Simulation summary

AlIn7P8 (1 1 0) (F-43m) by r2SCAN → surface energy 0.8 J/m^2
GaZn2Ba3 (C2/c) by r2SCAN → calculated density 4.92 g/cm3, formation energy with respect to competing phases 4 meV/atom, cohesion energy 2.27 eV per atom, DOS at the Fermi level 0.66 per eV per atom